Computed values

Q: What does QSGW with the vertex give for AlCdCuTe<sub>3</sub> [Cm, #8]?
A: The QP energy gap at the vertex-corrected QSGW level is 1.72 eV and the smallest direct gap in vertex-corrected quasiparticle self-consistent GW is 1.72 eV.

Q: What does r2SCAN+rVV10 give for the (001) surface plane of ZnCdHg<sub>2</sub>S<sub>4</sub> [I-42m, #121]?
A: The surface formation energy is 0.37 J m⁻².